{"compound": "Ge", "space_group": "P4_32_12", "system": "substitutional Cd atom (site 1 of 2), 1 in 48", "method": "rev-vdW-DF2", "remark": "doubtful: it includes the strain energy of another functional's geometry", "substitutional energy [eV]": 1.23}
{"compound": "Sr2CrTaO6", "space_group": "I4/m", "system": "substitutional Na impurity at the Sr site, 1 in 8", "method": "DFT-HSE06", "remark": "not the ground state", "calculated widest DOS gap near the Fermi level EF [eV]": 3.396, "calculated highest occupied to lowest unoccupied eigenvalue gap [eV]": 0.000, "cell spin magnetic moment [μB]": 11, "largest local magnetic moment (spin contribution) [μB]": 2.410}
{"compound": "Gd2ZnO4", "space_group": "C2/m", "system": "neutral Gd monovacancy (site 2 of 2), 28-atom cell", "method": "DFT-PBEsol", "cell spin magnetic moment [μB]": 46, "largest local magnetic moment (spin contribution) [μB]": 6.796}
{"compound": "Rh2NiAl3", "space_group": "P4/mmm", "system": "(110) surface, 8.4 Å film", "method": "DFT (LDA)", "WF [eV]": 4.88}
{"compound": "Co2Pt3Ni", "space_group": "P1", "method": "DFT-HSE06", "electronic DOS in a window of about ±0.4 eV centered on the Fermi energy [states/eV per atom]": 0.285, "spin polarisation in the vicinity of the Fermi level [%]": -10.24, "largest local magnetic moment (spin contribution) [μB]": 2.236}
{"compound": "Ga3Al2As2Sb3", "space_group": "I-4m2", "system": "(100) face, 4.2 Å film", "method": "DFT-HSE06", "remark": "doubtful: the cells may differ in a second way, such as a distortion that only some of them made, so their differences needn't come from the stated change", "electron affinity (EA) [eV]": 3.68}
{"compound": "Pd2Au3Sn2", "space_group": "C2/m", "method": "DFT-PBEsol", "formation energy [eV atom⁻¹]": -0.28}
{"compound": "Cs2SiH2F4", "space_group": "C2/m", "system": "(010) face, 5.9 Å film", "method": "optB88-vdW", "E_vac − E_VBM [eV]": 5.80}